Calculated properties

## amorphous InGaZnO4 (a-InGaZnO4), O atom (bonded to 2 In and 2 Zn; 3.88 Å from the defect) at an O vacancy holding two H (charge +2; as one H on metal and a hydroxyl; the missing O was bonded to 1 Ga and 3 Zn; nearest metals Zn at 1.8 Å, Zn at 1.9 Å, Zn at 2.7 Å, Ga at 3.1 Å and In at 3.4 Å)
DFT (r2SCAN) results
remark: not checked against measurements; a learned potential made the glass; without the cell's charged background, about 0.2 eV higher per unit of positive charge; with the core hole its sign may differ
initial-state chemical shift of the O 1s binding energy from its mean in the defect-free film: 0.52 eV
initial-state oxygen 1s core-electron binding energy minus that of the same atom without the defect: 0.07 eV

## amorphous In-Ga-Zn oxide (In:Ga:Zn = 2:1:3), O atom (bonded to 1 In, 1 Ga and 1 Zn; 3.04 Å from the defect) at interstitial H (charge -1; as a hydroxyl; nearest metals Zn at 2.4 Å, Zn at 2.5 Å, In at 2.6 Å, In at 2.6 Å and In at 2.7 Å)
DFT (r2SCAN) results
remark: not checked against measurements; a learned potential made the glass; metals trap two of the electrons, and in HSE06 such forms are almost never as stable as charge +1; includes a lasting rearrangement of the glass; without the cell's charged background, about 0.2 eV higher per unit of positive charge; with the core hole its sign may differ
initial-state chemical shift of the O 1s binding energy from its mean in the defect-free film: 0.06 eV
initial-state oxygen 1s core-electron binding energy minus that of the same atom without the defect: -0.13 eV

## amorphous InGaZnO_x (In/Ga/Zn molar ratio 4/2/3), O atom (bonded to 2 In, 1 Ga and 1 Zn; to 1 In, 1 Ga and 1 Zn without the defect; 2.44 Å from the defect) at interstitial H (charge -1; as H on metal; nearest metals In at 1.9 Å, Ga at 2.0 Å, Ga at 2.1 Å, Ga at 2.8 Å and Zn at 3.4 Å)
DFT (r2SCAN) results
remark: not checked against measurements; a learned potential made the glass; usually not the lowest form at this charge; without the cell's charged background, about 0.2 eV higher per unit of positive charge; with the core hole its sign may differ
initial-state chemical shift of the O 1s binding energy from its mean in the defect-free film: 0.10 eV
initial-state oxygen 1s core-electron binding energy minus that of the same atom without the defect: -0.15 eV

## amorphous InGaZnO_x (In/Ga/Zn molar ratio 2/1/2), O atom (bonded to 1 In, 1 Ga and 2 Zn; 3.98 Å from the defect) at interstitial H (charge -1; as H on metal; nearest metals In at 1.8 Å, In at 2.0 Å, In at 3.0 Å, Ga at 3.0 Å and Zn at 3.2 Å)
DFT (r2SCAN) results
remark: not checked against measurements; a learned potential made the glass; usually not the lowest form at this charge; without the cell's charged background, about 0.2 eV higher per unit of positive charge; with the core hole its sign may differ
initial-state chemical shift of the O 1s binding energy from its mean in the defect-free film: -0.02 eV
initial-state oxygen 1s core-electron binding energy minus that of the same atom without the defect: -0.08 eV

## amorphous Ga2O3 (a-Ga2O3), O atom (bonded to 3 Ga; 3.19 Å from the defect) at an O vacancy (charge +2; the missing O was bonded to 3 Ga; nearest metals Ga at 1.7 Å, Ga at 2.0 Å, Ga at 2.0 Å, Ga at 3.0 Å and Ga at 3.5 Å)
DFT (r2SCAN) results
remark: not checked against measurements; a learned potential made the glass; includes a lasting rearrangement of the glass; without the cell's charged background, about 0.2 eV higher per unit of positive charge; with the core hole its sign may differ
initial-state chemical shift of the O 1s binding energy from its mean in the defect-free film: 0.50 eV
initial-state oxygen 1s core-electron binding energy minus that of the same atom without the defect: -0.04 eV

## amorphous Ga-Zn oxide (Ga:Zn = 5:1), O atom (bonded to 3 Ga; 2.34 Å from the defect) at an O vacancy (charge +2; the missing O was bonded to 3 Ga and 1 Zn; nearest metals Ga at 2.1 Å, Ga at 2.3 Å, Ga at 2.8 Å, Zn at 2.9 Å and Ga at 3.1 Å)
DFT (r2SCAN) results
remark: not checked against measurements; a learned potential made the glass; includes a lasting rearrangement of the glass; without the cell's charged background, about 0.2 eV higher per unit of positive charge; with the core hole its sign may differ
initial-state chemical shift of the O 1s binding energy from its mean in the defect-free film: 0.82 eV
initial-state oxygen 1s core-electron binding energy minus that of the same atom without the defect: 0.50 eV

## amorphous Ga-Zn-O with Ga:Zn = 2:1, O atom (of a hydroxyl; neighbours Zn at 1.91 Å (which has 4 O), Zn at 1.95 Å (4 O), Zn at 2.07 Å (4 O); H at 1.017 Å; 1.02 Å from the defect) at interstitial H (charge +1; as a hydroxyl; nearest metals Zn at 2.2 Å, Zn at 2.4 Å, Zn at 2.5 Å, Ga at 2.7 Å and Zn at 2.9 Å)
DFT (r2SCAN) results
remark: not checked against measurements; a learned potential made the glass; without the cell's charged background, about 0.2 eV higher per unit of positive charge; with the core hole its sign may differ
initial-state chemical shift of the O 1s binding energy from its mean in the defect-free film: 0.84 eV
initial-state oxygen 1s core-electron binding energy minus that of the same atom without the defect: 2.07 eV

## amorphous In-Zn-O with In:Zn = 1:3, O atom (bonded to 4 Zn; 3.30 Å from the defect) at an O vacancy (charge 0; the missing O was bonded to 2 In and 1 Zn; nearest metals Zn at 1.6 Å, In at 1.9 Å, In at 2.3 Å, Zn at 2.7 Å and Zn at 3.1 Å)
DFT (r2SCAN) results
remark: not checked against measurements; a learned potential made the glass; it may ionize in a larger cell; with the core hole its sign may differ
initial-state chemical shift of the O 1s binding energy from its mean in the defect-free film: 0.39 eV
initial-state oxygen 1s core-electron binding energy minus that of the same atom without the defect: -0.03 eV

## amorphous InGaZnO_x (In/Ga/Zn molar ratio 5/1/6), O atom (of a hydroxyl; neighbours Zn at 1.90 Å (which has 4 O), In at 2.34 Å (4 O); H at 0.971 Å; 0.97 Å from the defect) at interstitial H (charge -1; as a hydroxyl; nearest metals Zn at 2.3 Å, Zn at 2.4 Å, In at 2.7 Å, In at 2.7 Å and In at 3.1 Å)
DFT (r2SCAN) results
remark: not checked against measurements; a learned potential made the glass; metals trap two of the electrons, and in HSE06 such forms are almost never as stable as charge +1; includes a lasting rearrangement of the glass; without the cell's charged background, about 0.2 eV higher per unit of positive charge; with the core hole its sign may differ
initial-state chemical shift of the O 1s binding energy from its mean in the defect-free film: 0.02 eV
initial-state oxygen 1s core-electron binding energy minus that of the same atom without the defect: 0.19 eV

## amorphous In-Ga-O with In:Ga = 1:5, O atom (bonded to 2 In and 2 Ga; to 1 In and 2 Ga without the defect; 3.86 Å from the defect) at an O vacancy holding one H (charge +1; as H on metal; the missing O was bonded to 3 Ga; nearest metals Ga at 2.0 Å, Ga at 2.2 Å, Ga at 2.7 Å, Ga at 3.0 Å and Ga at 3.3 Å)
DFT (r2SCAN) results
remark: not checked against measurements; a learned potential made the glass; includes a lasting rearrangement of the glass; without the cell's charged background, about 0.2 eV higher per unit of positive charge; with the core hole its sign may differ
initial-state chemical shift of the O 1s binding energy from its mean in the defect-free film: 0.52 eV
initial-state oxygen 1s core-electron binding energy minus that of the same atom without the defect: 0.16 eV

## amorphous In-Ga oxide (In:Ga = 2:1), O atom (bonded to 2 In and 1 Ga; 3.92 Å from the defect) at interstitial H (charge +1; as a hydroxyl; nearest metals Ga at 2.5 Å, Ga at 2.6 Å, In at 2.7 Å, In at 2.8 Å and In at 2.9 Å)
DFT (r2SCAN) results
remark: not checked against measurements; a learned potential made the glass; without the cell's charged background, about 0.2 eV higher per unit of positive charge; with the core hole its sign may differ
initial-state chemical shift of the O 1s binding energy from its mean in the defect-free film: 0.12 eV
initial-state oxygen 1s core-electron binding energy minus that of the same atom without the defect: 0.12 eV

## amorphous InGaZnO_x (In/Ga/Zn molar ratio 3/1/2), O atom (bonded to 1 In and 3 Zn; 3.34 Å from the defect) at interstitial H (charge +1; as a hydroxyl; nearest metals In at 2.6 Å, In at 2.7 Å, In at 2.8 Å, Ga at 2.8 Å and In at 2.9 Å)
DFT (r2SCAN) results
remark: not checked against measurements; a learned potential made the glass; without the cell's charged background, about 0.2 eV higher per unit of positive charge; with the core hole its sign may differ
initial-state chemical shift of the O 1s binding energy from its mean in the defect-free film: 0.39 eV
initial-state oxygen 1s core-electron binding energy minus that of the same atom without the defect: 0.04 eV

## amorphous InGaZnO_x (In/Ga/Zn molar ratio 1/3/2), O atom (bonded to 1 In and 2 Ga; 2.69 Å from the defect) at an O vacancy holding two H (charge 0; as two H on metals; the missing O was bonded to 2 In, 1 Ga and 1 Zn; nearest metals In at 1.6 Å, Ga at 1.8 Å, Zn at 2.7 Å, In at 3.3 Å and Ga at 3.8 Å)
DFT (r2SCAN) results
remark: not checked against measurements; a learned potential made the glass; the structure isn't a minimum in HSE06; includes a lasting rearrangement of the glass; with the core hole its sign may differ
initial-state chemical shift of the O 1s binding energy from its mean in the defect-free film: -0.37 eV
initial-state oxygen 1s core-electron binding energy minus that of the same atom without the defect: -0.15 eV

## amorphous InGaZnO_x (In/Ga/Zn molar ratio 2/1/1), O atom (bonded to 1 In and 2 Ga; 3.36 Å from the defect) at an O vacancy holding one H (charge -1; as H on metal; the missing O was bonded to 1 In and 2 Ga; nearest metals Ga at 1.8 Å, In at 2.1 Å, Ga at 2.7 Å, In at 3.2 Å and Zn at 3.3 Å)
DFT (r2SCAN) results
remark: not checked against measurements; a learned potential made the glass; it may ionize in a larger cell; metals trap two of the electrons, and in HSE06 such forms are almost never as stable as charge +1; includes a lasting rearrangement of the glass; without the cell's charged background, about 0.2 eV higher per unit of positive charge; with the core hole its sign may differ
initial-state chemical shift of the O 1s binding energy from its mean in the defect-free film: 0.23 eV
initial-state oxygen 1s core-electron binding energy minus that of the same atom without the defect: 0.09 eV

## amorphous InGaZnO_x (In/Ga/Zn molar ratio 1/3/6), O atom (bonded to 2 Ga and 1 Zn; 3.23 Å from the defect) at interstitial H (charge -1; as a hydroxyl; nearest metals Zn at 2.4 Å, Ga at 2.4 Å, Zn at 2.6 Å, Ga at 2.9 Å and Zn at 3.2 Å)
DFT (r2SCAN) results
remark: not checked against measurements; a learned potential made the glass; it may ionize in a larger cell; metals trap two of the electrons, and in HSE06 such forms are almost never as stable as charge +1; without the cell's charged background, about 0.2 eV higher per unit of positive charge; with the core hole its sign may differ
initial-state chemical shift of the O 1s binding energy from its mean in the defect-free film: -0.40 eV
initial-state oxygen 1s core-electron binding energy minus that of the same atom without the defect: -0.64 eV

## amorphous Ga-Zn-O with Ga:Zn = 1:2, O atom (neighbours Zn at 1.92 Å (which has 4 O), Zn at 1.99 Å (3 O), Zn at 1.99 Å (5 O), Zn at 2.04 Å (4 O); 2.59 Å from the defect) at interstitial H (charge -1; as H on metal; nearest metals Zn at 1.7 Å, Zn at 1.7 Å, Zn at 2.6 Å, Ga at 2.6 Å and Zn at 3.4 Å)
DFT (r2SCAN) results
remark: not checked against measurements; a learned potential made the glass; usually not the lowest form at this charge; without the cell's charged background, about 0.2 eV higher per unit of positive charge; with the core hole its sign may differ
initial-state chemical shift of the O 1s binding energy from its mean in the defect-free film: -0.54 eV
initial-state oxygen 1s core-electron binding energy minus that of the same atom without the defect: -0.63 eV

## amorphous InGaZnO_x (In/Ga/Zn molar ratio 2/2/1), O atom (bonded to 2 In and 2 Ga; 3.57 Å from the defect) at interstitial H (charge +1; as a hydroxyl; nearest metals Ga at 2.4 Å, In at 2.6 Å, In at 2.7 Å, In at 3.0 Å and Ga at 3.3 Å)
DFT (r2SCAN) results
remark: not checked against measurements; a learned potential made the glass; includes a lasting rearrangement of the glass; without the cell's charged background, about 0.2 eV higher per unit of positive charge; with the core hole its sign may differ
initial-state chemical shift of the O 1s binding energy from its mean in the defect-free film: 0.13 eV
initial-state oxygen 1s core-electron binding energy minus that of the same atom without the defect: 0.04 eV

## amorphous In-Ga-Zn oxide (In:Ga:Zn = 3:1:1), O atom (bonded to 2 In and 2 Zn; 2.54 Å from the defect) at an O vacancy (charge 0; the missing O was bonded to 2 In and 1 Zn; nearest metals In at 1.3 Å, In at 2.2 Å, Zn at 2.8 Å, Ga at 3.2 Å and In at 3.5 Å)
DFT (r2SCAN) results
remark: not checked against measurements; a learned potential made the glass; includes a lasting rearrangement of the glass; with the core hole its sign may differ
initial-state chemical shift of the O 1s binding energy from its mean in the defect-free film: 0.44 eV
initial-state oxygen 1s core-electron binding energy minus that of the same atom without the defect: 0.54 eV

## amorphous InGaZnO_x (In/Ga/Zn molar ratio 1/2/1), O atom (bonded to 2 In and 1 Ga; 2.42 Å from the defect) at an O vacancy holding one H (charge +1; as H on metal; the missing O was bonded to 1 In and 2 Ga; nearest metals Ga at 1.9 Å, In at 2.0 Å, Ga at 2.9 Å, In at 3.1 Å and Zn at 3.3 Å)
DFT (r2SCAN) results
remark: not checked against measurements; a learned potential made the glass; includes a lasting rearrangement of the glass; without the cell's charged background, about 0.2 eV higher per unit of positive charge; with the core hole its sign may differ
initial-state chemical shift of the O 1s binding energy from its mean in the defect-free film: 0.52 eV
initial-state oxygen 1s core-electron binding energy minus that of the same atom without the defect: 0.05 eV

## amorphous In-Zn-O with In:Zn = 1:2, O atom (bonded to 1 In and 3 Zn; 3.20 Å from the defect) at interstitial H (charge -1; as a hydroxyl; nearest metals Zn at 2.3 Å, Zn at 2.6 Å, Zn at 2.6 Å, Zn at 2.6 Å and Zn at 2.7 Å)
DFT (r2SCAN) results
remark: not checked against measurements; a learned potential made the glass; it may ionize in a larger cell; metals trap two of the electrons, and in HSE06 such forms are almost never as stable as charge +1; without the cell's charged background, about 0.2 eV higher per unit of positive charge; with the core hole its sign may differ
initial-state chemical shift of the O 1s binding energy from its mean in the defect-free film: -0.13 eV
initial-state oxygen 1s core-electron binding energy minus that of the same atom without the defect: -0.60 eV

## amorphous InGaZnO_x (In/Ga/Zn molar ratio 1/1/2), O atom (bonded to 1 In, 1 Ga and 1 Zn; to 2 In, 1 Ga and 1 Zn without the defect; 2.41 Å from the defect) at an O vacancy (charge +2; the missing O was bonded to 2 In and 1 Ga; nearest metals In at 2.2 Å, Ga at 2.5 Å, In at 2.5 Å, Zn at 3.4 Å and In at 3.9 Å)
DFT (r2SCAN) results
remark: not checked against measurements; a learned potential made the glass; includes a lasting rearrangement of the glass; without the cell's charged background, about 0.2 eV higher per unit of positive charge; with the core hole its sign may differ
initial-state chemical shift of the O 1s binding energy from its mean in the defect-free film: 0.15 eV
initial-state oxygen 1s core-electron binding energy minus that of the same atom without the defect: -0.10 eV

## amorphous In-Ga-O with In:Ga = 1:2, O atom (bonded to 1 In and 2 Ga; 2.91 Å from the defect) at an O vacancy holding two H (charge +2; as one H on metal and a hydroxyl; the missing O was bonded to 4 Ga; nearest metals Ga at 1.8 Å, Ga at 2.0 Å, Ga at 2.2 Å, Ga at 2.2 Å and Ga at 3.3 Å)
DFT (r2SCAN) results
remark: not checked against measurements; a learned potential made the glass; without the cell's charged background, about 0.2 eV higher per unit of positive charge; with the core hole its sign may differ
initial-state chemical shift of the O 1s binding energy from its mean in the defect-free film: -0.32 eV
initial-state oxygen 1s core-electron binding energy minus that of the same atom without the defect: -0.14 eV

## amorphous InGaZnO_x (In/Ga/Zn molar ratio 4/1/1), O atom (neighbours In at 2.06 Å (which has 5 O), In at 2.10 Å (5 O), In at 2.13 Å (5 O); 2.61 Å from the defect) at an O vacancy (charge 0; the missing O was bonded to 2 In and 2 Ga; nearest metals Ga at 1.5 Å, Ga at 1.7 Å, In at 2.3 Å, In at 2.4 Å and Ga at 3.4 Å)
DFT (r2SCAN) results
remark: not checked against measurements; a learned potential made the glass; the structure isn't a minimum in HSE06; with the core hole its sign may differ
initial-state chemical shift of the O 1s binding energy from its mean in the defect-free film: 0.07 eV
initial-state oxygen 1s core-electron binding energy minus that of the same atom without the defect: 0.31 eV

## amorphous In-Ga-Zn oxide (In:Ga:Zn = 5:1:3), O atom (bonded to 3 In and 1 Zn; 3.85 Å from the defect) at interstitial H (charge +1; as a hydroxyl; nearest metals In at 2.3 Å, In at 2.5 Å, In at 2.6 Å, Ga at 2.6 Å and In at 3.2 Å)
DFT (r2SCAN) results
remark: not checked against measurements; a learned potential made the glass; without the cell's charged background, about 0.2 eV higher per unit of positive charge; with the core hole its sign may differ
initial-state chemical shift of the O 1s binding energy from its mean in the defect-free film: 0.74 eV
initial-state oxygen 1s core-electron binding energy minus that of the same atom without the defect: 0.32 eV